Calculated properties

When the recoil ejection of S from the surface of WS2 (monolayer) (kick 25° from the outward normal at a random open azimuth to the S atom, which has 3 S-W bonds to the surface and is outermost, 1.39 nm² cell at 0 K, one trajectory after a recoil of 6.614 eV) is calculated with r2SCAN molecular dynamics, the height of the S atom above its initial position at 234.42 fs is 3.51 Å.